DFT results

With r2SCAN, we obtain for VCo$_5$ (Cmmm) an Im ε$_{inter}$ at ħω = 0.5 eV of 81, an Im ε$_{inter}$ at ħω = 0.75 eV of 53, an Im ε$_{inter}$ at ħω = 1 eV of 44, an Im ε$_{inter}$ at ħω = 1.25 eV of 40, an Im ε$_{inter}$ at ħω = 1.5 eV of 37 and an Im ε$_{inter}$ at ħω = 2 eV of 31.

Calculations on Sr$_3$Al$_4$ (Immm) with r2SCAN yield a mean Bader charge on strontium atoms of 1.32 e and a mean Bader charge on aluminum atoms of -0.99 e.